| crystal | space group | case | functional | remark | result |
|---|---|---|---|---|---|
| corundum (Al2O3) | - | defect pair of carbon at the oxygen position and fluorine at the oxygen position (CO–FO), ground-state configuration in each charge state | DD-r2SCAN | not checked against measurements | V_rel (q = 0) 7.5 Å^3 |
| 3C-SiC | F-43m | Cu on C's site, charge +2, 1 unpaired electron | HSE06 (partly with r2SCAN force constants) + T-matrix | not checked against measurements; the defect's scattering is probably a little low; a charged defect's resonance can depend on the cell's size; leaves out scattering by the defect's spin or reorientation; rough, as its electronic state depends on the k-points | lowest resonant phonon-scattering frequency, sharp or broad, from the scattering phase shifts 2.5 THz |
| transition state of hydrogen in-diffusion at the (111) surface of platinum | - | adsorbed H at 10.6 nm⁻² (5/cell), least-bound atom only, rest left on the surface, connecting its best site in the top 2.15 Å with its best site 2.15–4.3 Å into the slab | rev-vdW-DF2 | - | Δz of H from the topmost clean-surface atoms (positive outward) -2.29 Å; H–Pt nearest-neighbour distance 1.73 Å; nearest-neighbor H–H distance between this atom and the rest of the layer 3.30 Å; AIM atomic charge q_H 0.00 e |
| ZrN | Fm-3m | Ti on Zr's site at the coherent twin boundary through the cations on (111) | r2SCAN | not checked against measurements | segregation energy at the site closest to the fault plane (negative = bound) 0.317 eV; segregation energy at the lowest-energy site near the fault (negative = bound) 0.050 eV; Δγ per 1% of sites (dilute random solution estimate) 4.0 mJ/m² |
| Ni on the Ti site at the (113) twin boundary in C54 TiSi2 | - | area per solute 0.72 nm², axis convention a < b < c | PBEsol | not checked against measurements; the fracture surfaces are metastable | ΔW_sep per solute atom (Rice-Wang), solute at the most stable site of either fracture surface, negative for embrittlement -0.51 eV |
| rutile TiO2 | P42/mnm, #136 | zinc at the titanium position (ZnTi), spin state with total moment 1 μB for defect charge -1 and 0 μB for defect charge -2 | DD-r2SCAN + one-dimensional multiphonon theory with HSE06 coupling | one charge is never the lowest (negative U); depends on the cell's size; other routes probably dominate; such values missed their lab check badly, and real capture can be far faster | direct nonradiative multiphonon electron capture cross section at T = 300 K, initial charge state -1 5.4e-24 cm² |
| gaseous HfCl2(OEt) | - | name: dichloro(ethoxo)hafnium | binary-encounter-Bethe (BEB) theory on G0W0 levels//ωB97X-D3(BJ) | not checked against measurements | peak total electron-impact ionisation cross-section 18.9 Å²; electron energy at the ionization cross section maximum 72 eV |
| amorphous In-Ga-Zn-O (In:Ga:Zn = 4:1:1) | - | O atom (bonded to 2 In and 1 Zn at 1.93 to 2.10 Å), defect-free quenched configuration #7 | r2SCAN with semicore states | such values missed their lab check; a learned potential made the glass | ¹⁷O quadrupole coupling constant (C_Q) 4.71 MHz |
| Si(001) with an overlayer of Si3N4 | - | Si atom (bonded to 1 H at 1.43 Å and 3 N at 1.71 to 1.76 Å; bonded to the added H; 3.6 Å into the amorphous Si3N4 from the interface) at interstitial H (charge -1; 4.6 Å into the amorphous Si3N4 from the interface) in a stack | HSE06 ΔSCF | atoms' shifts narrowly missed their lab check; one small model of the interface; the frozen core made Si's shifts 12% too large in test molecules | Si 2p CLS vs. the same atom with the defect absent -1.35 eV |
| amorphous In-Ga-Zn-O (In:Ga:Zn = 2:1:2) | - | Zn atom (bonded to 4 O at 1.94 to 2.03 Å), defect-free quenched configuration #5 | LAK on r2SCAN geometries | such values missed their lab check; a learned potential made the glass | QCC C_Q for Zn-67 26.8 MHz |
| Co | P63/mmc, #194 | random distribution of interstitial boron, 12.0 defects per 100 lattice sites, initialized ferromagnetically | LDA on PBEsol geometries | from only two cells; many defects may have changed form on relaxing; a cell changed shape, which a film might not allow | N(EF) 0.98 states/(eV atom) |
| Pr-doped polar orthorhombic HfO2 (Pca2₁) with Pr on 6.25% of cation sites and charge-compensating vacancies on 1.56% of O sites | - | stress-free cell, one SQS of composition Hf30Pr2O63, uniform +P to -P reversal, polar ↔ spacer layers | r2SCAN | not checked against measurements; another path to the same state is lower | polarization switching barrier 61.9 meV per formula unit |
| (0001)-oriented wurtzite Ga0.67Sc0.33N between short-circuited hafnium-terminated HfN(111) electrodes | - | monodomain ordered-alloy slab of 8 cation planes, minority cations forming zigzag chains, NaCl-structure HfN strained to be commensurate with the slab | PBEsol with a finer k-mesh on r2SCAN+rVV10 geometries | the same calculation in r2SCAN+rVV10 missed its lab check; an interface reacted; sensitive to the k-mesh; includes any change in the interface's bonding | ΔφBn on switching P from pointing toward the electrode to pointing away from it 0.34 eV |
| ZnO | - | boron at the oxygen position (BO) | DD-RSH-CAM | this charge state isn't settled | d_min(B–O), q = +5 1.37 Å; displacement of B from the lattice site in charge state +5 3.07 Å; displacement of B from the lattice site in charge state +3 3.10 Å |
| HfO2 | Pca21, #29 | lanthanum at the hafnium position (LaHf), charge 0, spin 1/2, about C1 symmetry, nucleus: La with 8 O at 2.29 to 2.97 Å, part of the defect, 2.32 Å from the atom with the most spin | DD-PBE0 on HSE06 geometries | a lower, rearranged state exists; the electron may be partly the host's own | Voronoi atomic spin population ρ 0.032 electrons |
| the reaction H2* → 2 H* on Mo(321) precovered with 2.4 (Cp) per nm² | - | 1.67 nm² cell | harmonic transition-state theory on optB88-vdW//rev-vdW-DF2 | the same calculation in rev-vdW-DF2 missed its lab check on clean surfaces' barriers; the layer has a lower arrangement that the search missed | log10 of the forward rate constant in s⁻¹ at 200 °C 11.9; log10 of the forward rate constant in s⁻¹ at 300 °C 12.1; log10 of the forward rate constant in s⁻¹ at 400 °C 12.2; log10 of the reverse rate coefficient in s⁻¹ per surface site at 300 °C, for unit coverages of the reacting species 4.9; log10 of the reactive uptake coefficient at 300 °C, excluding site blocking by the layer -0.1 |